First-principles data

Crystal, Space group, System, Method, Remark, Result
MnPtNi2, P4/mmm, -, SevenNet-0 (machine-learned potential), -, shear modulus (Hill average) 58.04 GPa; Young's modulus (Hill average) 151.2 GPa; elastic constant C11 177.9 GPa; elastic constant C12 118.0 GPa; elastic constant C13 92.07 GPa; elastic constant C33 190.8 GPa
Mo3TiCN3, P3m1, -, r²SCAN, -, formation energy -0.72 eV per atom
Nb2VMn3Al6, Imm2, -, HISS, -, energy of mixing from VMnAl2 and NbMnAl2 in the F-43m structure 3.729 meV/atom
Zr2N2Se, P63/mmc, under 4 GPa pressure, SevenNet-0 (machine-learned potential), -, volume 15.3 Å³ per atom
L10 PtCo, P4/mmm, -1.2% uniaxial deformation along [110], BEEF-vdW, without LO-TO splitting, highest zone-center phonon frequency 206 cm⁻¹
niobium diboride, I41/amd, -, GGA-PBEsol, -, "density of states within about 0.2 eV of the Fermi level 0.329 states/eV per atom; Drude plasma energy (mean over directions) 8.164 eV; Drude plasma energy (in the basal plane) 8.268 eV; Drude plasma energy (along c) 7.952 eV; resistivity times mean free path, ρλ (mean over directions) 6.233 10⁻¹⁶ Ω m²; resistivity times mean free path, ρλ (in the basal plane) 6.088 10⁻¹⁶ Ω m²"
Al5N2P2As, Imm2, -, LDA, doubtful: it includes the strain energy of another functional's geometry, formation energy -0.78 eV per atom
Al2In2AsP3, P3m1, -, CAM-B3LYP, -, calculated smallest direct gap 4.209 eV